First-principles data

We ran r2SCAN meta-GGA on Zr2Cr4Ge3C3 (space group C2/c) and found that its Zr 4d partial density of states at the Fermi level per eV per Zr atom is 0.48, its Cr 3d partial density of states at the Fermi level per eV per Cr atom is 0.86, its Ge 4s partial density of states at the Fermi level per eV per Ge atom is 0.023, its Ge 4p partial density of states at the Fermi level per eV per Ge atom is 0.22 and its C 2p partial density of states at the Fermi level per eV per C atom is 0.068. We ran r²SCAN+rVV10 on KAmSe2 (space group R-3m) and found that its Am 6d partial density of states at the Fermi level per eV per Am atom is 0.065, its Am 5f partial density of states at the Fermi level per eV per Am atom is 1.81 and its Se 4p partial density of states at the Fermi level per eV per Se atom is 0.30. We ran r²SCAN+rVV10 on KOH·4H2O (space group P2_1/c) and found that its shear elastic modulus is 7.5 GPa, its Young's modulus is 20.2 GPa, its Poisson coefficient is 0.34, its ρ is 1.62 g/cm^3, its bulk modulus is 20.3 GPa and its elastic anisotropy (universal index) is 0.82. We ran r2SCAN meta-GGA on Pd7InSi2 (space group I4/mmm) and found that its real dielectric function ε1(633 nm) is -6.5 and its imaginary part of the dielectric function at 633 nm is 19. When Ba2Mg4Zn3In (space group P-4m2) is calculated with r2SCAN meta-GGA, the modulus of the indium nuclear quadrupole coupling e²Qq/h is 219 MHz and the position of the highest-frequency peak in the indium NQR spectrum is 36.5 MHz. We ran r²SCAN+U on YMo16O44 (space group P1) and found that its elastic constant C11 is 72.5 GPa, its elastic constant C12 is 0.0 GPa, its elastic constant C13 is 20.4 GPa, its elastic constant C22 is 72.3 GPa, its elastic constant C23 is 21.1 GPa and its elastic constant C33 is 102 GPa. When ordered Zr0.5Ti0.5Rh3 (space group P6_3/mmc) is calculated with r2SCAN meta-GGA, the shear elastic modulus is 110 GPa, the Young's modulus is 286 GPa, the Poisson coefficient is 0.30, the ρ is 10.8 g/cm^3, the bulk modulus is 238 GPa and the elastic anisotropy (universal index) is 0.22. We ran r²SCAN+rVV10 on CsNiScS3 (space group P21/m) and found that its shortest Ni–S bond length is 2.24 Å, its shortest Sc–S bond length is 2.52 Å and its shortest Cs–S bond length is 3.43 Å. We ran r2SCAN meta-GGA on RuRh3 (space group P4/mmm) and found that its density of states at the Fermi energy is 1.19 per eV per atom. When Li2ZrI6 (space group R-3) is calculated with r²SCAN+rVV10, the n-type DOS effective mass is 5.3 m₀, the electron effective density of states (Nc) at 300 K is 3e+20 cm^-3, the energy distance from the lowest conduction band to the next is 0.08 eV, the hole eff. mass is 1.1 m₀, the hole density-of-states effective mass is 1.7 m₀ and the effective DOS Nv (T = 300 K) is 5.4e+19 cm^-3. When AgAlO2 (space group I-42d) is calculated with r²SCAN shifted to the HSE06 gap, the refractive index for 589 nm light polarised normal to the c axis is 1.95 and the refractive index at 589 nm for light polarized along c is 1.93. We ran r²SCAN+U on Cs2LiNiF6 (space group C2/m) and found that its magnetization is 0.070 T.